DFT results

[r²SCAN] tetragonal Ba3O(O2)2 (114) in I4mm, no. 107: surface energy = 0.61 J/m²
[r²SCAN+rVV10] rock-salt TiN in Fm-3m: net magnetic moment μ = 0.00 μB per atom
[HSE06] Gd2O(CO3)2 in P321: computed VBM–CBM gap = 4.70 eV
[r²SCAN] triclinic Zn8FeGa3O9N3 in P1, no. 1: theoretical density = 5.72 g/cm³, energy relative to the most stable decomposition products = 50 meV/atom, cohesive energy (E_coh) = 4.03 eV/atom, N(EF) = 0.18 per eV per atom
[r²SCAN+U, at the excited state's structure] hexagonal Gd3LuMgSi3O13 in P63, no. 173: E_CBM − E(Ce³⁺ 5d) = 0.68 eV
[r²SCAN] cubic Co23B6 in Fm-3m, no. 225: shear modulus μ = 82 GPa, modulus of elasticity in tension = 221 GPa
[r²SCAN+rVV10] orthorhombic Cs2Ta2Te3S3 in Amm2, no. 38: volume = 31.4 A^3/atom
[r²SCAN] Pd2GaSn3 in R-3m, (0001) surface: work function φ = 4.27 eV